We ran r2SCAN+U+rVV10 on TiO$_{2}$(N$_{2}$O$_{4}$) (P-1, triclinic) and found that its volume is 12.6 Å³ per atom.